Computed values

We ran B2GP-PLYP-D3(BJ)//ωB97X-D3(BJ) on gaseous B(NCO)3 (name: tris(isocyanato)borane) (remark: not checked against measurements) and found that its ionisation energy (vertical) is 11.47 eV, its adiabatic ionization energy (AIE) is 10.94 eV, its adiabatic electron affinity EA_ad is 0.59 eV and its E(neutral) − E(anion) at the anion's equilibrium geometry is 1.40 eV.
When a Ni dopant on a C site (Ni_{C}) in β-silicon carbide (neutral defects, 1 × 10²⁰ cm⁻³, 300 K, RTA) is calculated with HSE06 (partly with r2SCAN force constants) + T-matrix and Boltzmann transport (remark: the same calculation in r2SCAN missed its lab check; may not be converged in the phonon mesh; from a small supercell, whose images affect the defect strongly), the ν at 50% cumulative κ_L is 1.9 THz and the mean free path below which phonons carry 50% of the heat is 970 nm.
We ran transition-state theory on rev-vdW-DF2//r2SCAN+rVV10 on the reaction Cl* + BuSH → SBu* + HCl (BuSH = butanethiol) on Si(100) (2×1) reconstructed surface with every dimer atom capped by one Cl (supercell area 1.18 nm², p_gas = 10 Pa) (remark: this method missed its lab check on sticking probabilities; the saddle covers only part of the step) and found that its base-10 logarithm of the per-site net rate in s⁻¹ at 150 °C, assuming no competing reactions is -6.1, its base-10 logarithm of the per-site net rate in s⁻¹ at 250 °C, assuming no competing reactions is -5.2, its base-10 logarithm of the per-site net rate in s⁻¹ at 350 °C, assuming no competing reactions is -4.6 and its base-10 logarithm of the per-site net rate in s⁻¹ at 450 °C, assuming no competing reactions is -4.1.
We ran r2SCAN+rVV10//rev-vdW-DF2 on the reaction SiH3I* → SiH3* + I* on Si-terminated ZrSi2(021) (axes c < a < b) (remark: not checked against measurements) and found that its reaction energy for separately adsorbed reactants and products is -1.99 eV.
When an In atom (bonded to 6 O; 3.83 Å from the defect) at an O vacancy (charge +2; the missing O was bonded to 3 In and 1 Zn; nearest metals In at 2.1 Å, In at 2.2 Å, Zn at 2.4 Å, In at 2.8 Å and Zn at 3.5 Å) in amorphous In-Ga-Zn oxide (In:Ga:Zn = 1:1:2) is calculated with r²SCAN (remark: not checked against measurements; a learned potential made the glass; includes a lasting rearrangement of the glass; without the cell's charged background, about 0.2 eV higher per unit of positive charge; with the core hole its sign may differ), the In 1s binding energy shift in the initial-state approximation, relative to the In mean in the pristine film is 0.06 eV and the In 1s binding energy shift without final-state effects, relative to the same atom in the absence of the defect is 0.34 eV.
When the dissociation of adsorbed CH3CH2CH2CH2 into adsorbed CH3CH2CH2CH and H on Ru(10-11) is calculated with RPBE//rev-vdW-DF2, the intrinsic activation energy of the surface step, from the adsorbed reactant is 0.37 eV.
We ran scalar-relativistic LDA on a neutral H atom interacting with a neutral Sn atom in vacuum (different orbitals for different spins, lowest state found) (remark: unlike r2SCAN's) and found that its excess of α over β electrons at an interatomic distance of 0.8 Å is 1.
When S at the Σ13 (431)[-111] symmetric tilt grain boundary in bcc Mo (one solute atom per 1.01 nm²) is calculated with r²SCAN (remark: not checked against measurements), the solute energy at the most stable free-surface site on either side of the fracture, relative to substitutional solution in bulk Mo (negative = segregates) is -4.70 eV.
When the gas-phase dissociative electron attachment e⁻ + IrHF2 → IrF2⁻ + H is calculated with PBE0-D3(BJ)//ωB97X-D3(BJ) (remark: not checked against measurements), the thermochemical threshold at 0 K is 0.17 eV.
When oxygen vacancy (V_O) close to the interface between amorphous HfO2 and amorphous InGaZn4O7 (0.1 Å into the amorphous InGaZn4O7 from interface 2, total charge +2, reaction: H in the O vacancy + H on a nearby anion → the vacancy + H2) is calculated with r2SCAN + harmonic transition-state theory (remark: one path at one site in one model; only H's modes are counted, with one too many at the saddle; no tunnelling; not checked against measurements), the k_H/k_D for the forward reaction at 125 °C is 1.6 and the k_H/k_D for the forward reaction at 400 °C is 1.3.
We ran rev-vdW-DF2 on the reaction of adsorbed cyclo[CCCH2CHCCHCHCH2] with adsorbed O to adsorbed cyclo[CCCH2CHCCCHCH2] and OH on Rh(211) (remark: not checked against measurements) and found that its reaction energy for separately adsorbed reactants and products is -0.44 eV.
When InP (F-43m) with C on 6.25% of the P sites (1.2×10²¹ cm⁻³) (periodic array of neutral dopants, at the undoped r2SCAN+rVV10 lattice, no spin-orbit coupling) is calculated with TASK on r2SCAN geometries (remark: the same calculation in HSE06 missed its lab check), the upward shift of the absorption onset energy is 0.226 eV, the optical effective mass of holes m*_opt is 0.537 mₑ and the unscreened plasma frequency is 1.77 eV.
We ran r²SCAN on an H atom (neighbours Zn at 1.65 Å (which has 3 O), Zn at 1.69 Å (3 O); nearest O at 2.53 and 2.63 Å) at interstitial H (charge -1; as H on metal; nearest metals Zn at 1.7 Å, Zn at 1.7 Å, Zn at 2.4 Å, Zn at 3.1 Å and In at 3.1 Å) in a-In–Ga–Zn–O with cation ratio In:Ga:Zn = 1:3:2 (remark: such values missed their lab check, which had only other elements; a learned potential made the glass; usually not the lowest form at this charge) and found that its NQCC C_Q for ²H is 0.084 MHz and its quadrupolar asymmetry is 0.11.
We ran harmonic transition-state theory on RPBE//rev-vdW-DF2 on the reaction Ti(CH3CH(CH2)CH3)CpCl2* → TiCpCl2* + CH3CH(CH2)CH3* on Al-terminated Al3Ti(110) (remark: the saddle is mainly another motion than the bond's breaking) and found that its log10(k_1/s⁻¹), forward step, T = 200 °C is 7.1, its log10(k_1/s⁻¹), forward step, T = 300 °C is 8.2, its log10(k_1/s⁻¹), forward step, T = 400 °C is 9.0 and its log10 of the backward rate constant in site⁻¹ s⁻¹ at 300 °C and unit coverages is -3.5.
When the gas-phase dissociation Hf(OiPr)2⁻ → Hf(OiPr) + OiPr⁻ is calculated with ωB97M-V//ωB97X-D3(BJ) (remark: not checked against measurements), the reaction energy for dissociation at 0 K is 3.62 eV.
We ran GGA-PBEsol on cubic scandium trialuminide (space group Pm-3m) (L12 structure, in shear on (111) along [1-10], other stresses relaxed) (remark: the same calculation in r2SCAN missed its lab check) and found that its theoretical strength in shear τ_th (first local maximum of the Cauchy stress) is 7.74 GPa.
When the aqueous cleavage of the Si-Si bond of SiH(OSiH3)(SiH3)-SiH3 (a cluster model of silicon's native oxide) by F⁻ (extra explicit waters: 3, etchant: 1 M, mechanism: associative) is calculated with LC-ωPBE-D3(BJ)/SMD//B3LYP-D4 (remark: this method missed its lab check; B3LYP-D4 and ωB97M-V disagree, so the saddle may be misplaced), the overall free-energy barrier ΔG‡ (25 °C, largest climb from the reactants or any earlier minimum) is 87.9 kJ/mol and the log10(k_Eyring/s⁻¹) per bond at 25 °C with 1 mol/L etchant is -2.6.
We ran HSE on the N-H pair (N_{O}–H_{i}) in α-quartz silica (space group P3_221) (charge +1, spin 1/2, about C1 symmetry, nucleus: O with 2 Si at 1.58 to 1.63 Å, 2.7 Å from the atom with the most spin) and found that its smallest-magnitude principal value of the ¹⁷O hyperfine tensor is 4.49 MHz, its ¹⁷O HFC principal value A_ii (second largest in magnitude) is 4.63 MHz, its ¹⁷O HFC principal value A_ii (greatest in magnitude) is -14.3 MHz and its core-polarization contribution to the ¹⁷O isotropic hyperfine coupling constant is 5.02 MHz.
In experiments on ZnTe (F-43m), the defect level above the valence band is 0.11 eV (for Ag, deep acceptor) and the defect level above the valence band is 121 meV (for Ag, acceptor). We ran HSE on an Ag dopant on a Zn site (Ag_{Zn}) in zinc-blende ZnTe (remark: spin-orbit coupling matters here, and is left out; may be too deep; less sure for a partly filled d or f shell) and found that its (0/−) CTL above the VBM is 0.27 eV and its (0/−) CTL below the CBM is 2.05 eV.
When Hf0.5Zr0.5O2:(Ga,Ta) in the polar Pca2₁ phase, on 6.25% and 6.25% of cation sites respectively (unstressed, a single quasi-random Hf14Zr14Ga2Ta2O64 supercell, uniform P reversal in which polar and spacer layers trade places) is calculated with GGA-PBEsol (remark: not checked against measurements), the E_reversed − E_initial (dopants fixed in place) is 8.1 meV per formula unit and the half of the polarisation reversal 2P_s along the c-axis is 50.2 μC cm⁻².
We ran PBE0-D3(BJ) on the gas-phase reaction Zn(NEtMe)2 + NH3 → Zn(NH2)(NEtMe) + HNEtMe (remark: not checked against measurements; the saddle lies below the separated products; the barrier from the reactants' complex may be much higher) and found that its one-step activation enthalpy at 298 K relative to the separated reactants is -6.5 kJ/mol and its activation entropy ΔS‡ at 298 K and 1 bar, elementary step, referenced to the isolated reactants is -160 J/(mol K).
We ran r2SCAN ΔSCF on r2SCAN+rVV10 geometries on a Hf atom (in Cl3Hf; bonded to 3 Cl, and to 3 O of the surface) of the adsorbed product of the step O-H* + HfCl4 → O-HfCl3* + HCl on OH/H2O-terminated GaN(0001) (3:1, one adsorbate on each top Ga atom) (θ = 0.95 nm⁻²) (remark: not checked against measurements; the slab has an unscreened polarization field; the surface is metastable, as it has a lower form; the product may have lower forms; less sure for a transition metal in a compound) and found that its Hf 4f7/2 XPS peak shift in binding energy, referenced to Hf with 4 bonded Cl neighbours in HfCl4 vapour is -2.23 eV, its initial-state component of the Hf 4f7/2 binding energy shift with respect to Hf coordinated by 4 Cl atoms in gaseous HfCl4 is -1.12 eV and its Hf 4f7/2 final-state shift (screening part only) vs. Hf bonded to 4 Cl in HfCl4(g) is -1.11 eV.
When an I atom (bonded to C) of gaseous iodoethane (EtI) (isolated molecular species) is calculated with r2SCAN+rVV10, the d(I–C) is 2.17 angstrom.
We ran a collision-limit estimate on ωB97M-V//PBE0-D3(BJ) with Lindemann falloff on the gas-phase reaction AlHBr2 → AlBr2 + H (remark: not checked against measurements) and found that its upper-limit log10 k (k in s⁻¹) at 300 °C with 100 Pa of N2 as bath gas is -18.8.